DFT results

At the r2SCAN level, BaNaO6SbZr [#148] shows a formation energy of -2.69 eV/atom.
At the r2SCAN+rVV10 level, AgAl2CuTe4 [#82] shows a formation energy of -0.39 eV/atom.
At the r2SCAN level, Hf6N12Sc5 [#12] shows a formation energy of -2.04 eV/atom.
According to r2SCAN, Nb8O9Ru [#47] (no spin) has a formation energy of -2.06 eV/atom.
According to r2SCAN+U, O8Sc2V3 [#2] has a formation energy of -3.06 eV/atom.
At the r2SCAN level, VAlB4 [Cmcm] shows a formation energy of -0.41 eV/atom.
At the r2SCAN+rVV10 level, BaClMgSb [#166] shows a formation energy of -1.71 eV/atom.
According to r2SCAN, Cd3SnSF6 [P1] has a formation energy of -2.11 eV/atom.